Calculations on LaLuO3 [R-3, #148] with HSE06 yield an E_form of -3.6 eV per atom.
With SevenNet-l3i5+D3(BJ) (machine-learned potential), we obtain for the F_i× defect in B4P3Sb [Amm2, #38] (64-atom cell, from the pure elements) a defect formation enthalpy ΔH_f of 0.4 eV.
Calculations on the (010) surface of BaI2O6 [C2/c] (7.9 Å film) with PBEsol yield a calculated electronic band gap of 3.3 eV.
With HSE06, we obtain for the Cd_Zn defect in CaZn2GaAl [I-4m2, #119] (1 in 10) a substitution energy E_sub of 0.3 eV.
Calculations on the V_Co× defect (7-fold site) in Nb4Co5Sb5 [I-4, #82] (28-atom cell, from the pure elements) with r2SCAN+rVV10 (remark: doubtful: it includes the strain energy of another functional's geometry) yield a defect formation enthalpy ΔH_f of 2.1 eV.
With EAM (force field), we obtain for Zr2AgAl [I4/mmm, #139] a VRH shear modulus G of 21.21 GPa, a Young's modulus (Voigt–Reuss–Hill average) of 59.43 GPa, a C11 of 116.9 GPa, a C12 of 105.1 GPa, a C13 of 90.67 GPa and a C33 of 103.8 GPa.
With HSE06, we obtain for a LaY4Se5(11-20) slab [R-3m, #166] (6.1 Å film) (remark: doubtful: it includes the strain energy of another functional's geometry) an E_surf of 0.9 J/m^2.
Calculations on Ag substituting for Ni (site 1 of 4) in FeNi7 [P-6m2] (3.57% Ag) with r²SCAN yield a largest local spin magnetic moment μ_spin of 2.863 μ_B.
Calculations on NaAcPb2SeS3 [Imm2, #44] with PBEsol yield a harmonic mean of the directional hole effective masses of 0.488 m₀ and a mixing enthalpy with respect to I-4m2 NaAcPb2S4 and I-4m2 NaAcPb2Se4 of 16.41 meV/atom.
With MACE-MPA-0+D3(BJ) (machine-learned potential), we obtain for the Br_Te defect in Sb2Se2Te [R3m, #160] (1 in 7) a substitution energy E_sub of -0.7 eV.
Calculations on the (110) surface of Rh3CoGa4 [P4/mmm] (8.4 Å film) with r²SCAN yield a net magnetization of 0.1 Bohr magnetons per atom.
Calculations on a FeNb2O6(010) slab [C2/m, #12] (5.6 Å film) with r²SCAN yield a largest local spin magnetic moment μ_spin of 3.528 μ_B.
Calculations on the Zr_Sc defect in Mg6LaSc [P4/mmm, #123] (1 in 4) with PET-OMAD-S (machine-learned potential) yield a substitution energy E_sub of 0.5 eV.
With PBEsol, we obtain for a Cs2SiH6(110) slab [Fm-3m, #225] (5.9 Å film) a calculated electronic band gap of 2.4 eV.
Calculations on a Mg3N2(10-10) slab [P6_3/mmc, #194] (9.0 Å film) with TASK yield a CBM depth below vacuum of 1.4 eV.
Calculations on InAl2GaBP5 [Cm, #8] with r²SCAN yield a harmonic mean of the directional hole effective masses of 0.331 m₀.